DFT results

## an interstitial O2 molecule in amorphous In-Ga-Zn oxide (In:Ga:Zn = 1:1:2), at a site beside a void where it rests at charge 0 as a triplet O2 molecule, with O bonded to no metal, and O bonded to no metal
r2SCAN results
remark: a learned potential made the glass; not checked against measurements, and a related check on crystals missed; one site in one model
(0/-2) defect level below the bottom of the conduction band: 0.16 eV
(0/-1) defect level below the bottom of the conduction band: 0.12 eV
(-1/-2) defect level below the bottom of the conduction band: 0.20 eV

## loss of one H atom from adsorbed CH3CH2CH2 to the Al/Sc-terminated Al3Sc(111) surface, leaving CH3CH2CH* and H*
optB88-vdW//rev-vdW-DF2 results
remark: not checked against measurements
ΔE of reaction with adsorbates at infinite separation: -0.37 eV